scalar-relativistic r2SCAN predicts that an isolated pair of neutral Mo and I atoms (lowest electronic state found, classical scattering by the repulsive part of the potential, Mo striking I at rest, by laboratory energy) (remark: not checked against measurements) has a Sn at 176 eV of 490 eV Å², a Sn at 527 eV of 919 eV Å², a Sn at 1756 eV of 1670 eV Å² and a Sn at 5268 eV of 2700 eV Å².

optB88-vdW//r2SCAN+rVV10 gives the reaction O-H* + HfCl4 → O-HfCl3* + HCl at a full inhibitor layer of butanethiol (bound by BuSH + OH* → C4H9S* + H2O; 5.2 per nm²) on a-InGaZnO4 (6.9 OH/nm²) (supercell area of 1.16 nm²) (remark: not checked against measurements; a higher saddle may lie on the way; from a constrained structure, not a true saddle; one patch of a glass that a learned potential made; the slab has a lower form; the true top may be higher) a transition-state energy relative to the separated reactants of 0.57 eV, an activation barrier from the adsorbed state of 1.08 eV and a shift of the transition-state energy by the inhibitor, inhibited less uninhibited surface, each at its best site of 2.23 eV.

LC-ωPBE-D3(BJ)/SMD//B3LYP-D4 gives the aq. reaction producing SiH2F(OH) + GeH4 from HF + SiH2(OH)(GeH3) (undissociated solutes at 1 mol L⁻¹ in pure water, no explicit solvent molecules) (remark: checked against only a few measurements; the continuum hydrates HF too weakly) a ΔG at 25 °C of -126.2 kJ/mol.

r2SCAN+rVV10 predicts that the etch step (*Si)2SiF2 + HF(g) + H2O(g) → (*Si)SiF3 + *SiH + H2O(g) (HF breaking the Si-Si back bond, with H2O as the proton's relay; once the site has reacted with 1 HF) on Si(111) with every top Si atom bearing a single H (cell area 1.15 nm²) (remark: this method missed its lab check on barriers; a lower path may exist) has an activation energy from the adsorbed state of 1.31 eV, a transition-state energy relative to the separated reactants of 0.53 eV and a barrier for the reverse step, starting from the adsorbed products of 2.00 eV.